When the reaction O-Si(OEt)3* + H2 → O-SiH(OEt)2* + EtOH (co-reactant's ligand exchange; following O-H* + Si(OEt)4 → O-Si(OEt)3* + EtOH; the grafted Si is bonded to one O of the surface) on OH-terminated α-cristobalite SiO2(101) with 4.9 OH nm⁻² as single silanols (1.63 nm² cell) is calculated with HSE06-D3(BJ)//r²SCAN+rVV10 with a CCSD(T) cluster correction (remark: not checked against measurements), the E_ads before reaction (negative = bound) is -0.06 eV, the ΔE from infinitely separated reactants to infinitely separated products is 1.32 eV, the energy of reaction with all products still adsorbed, relative to the isolated reactants is 0.81 eV and the energy change on desorption of the product molecule (adsorbed → gas) is 0.51 eV.

When Si2Cl6 adsorbed on amorphous HfO2 with 6.7 F per nm² (coverage 0.84 per nm², reacted: split into Si2FCl5 (with F from the surface, on Hf) and Cl (on Hf), 1 Si-Cl bond opened) is calculated with rev-vdW-DF2//r²SCAN+rVV10 (remark: not checked against measurements; one small patch, and a learned potential made the glass; the surface is metastable, as it has a lower form; other products may be lower), the reactive adsorption energy E_ads vs. gas-phase adsorbate (more negative = stronger binding) is -0.91 eV.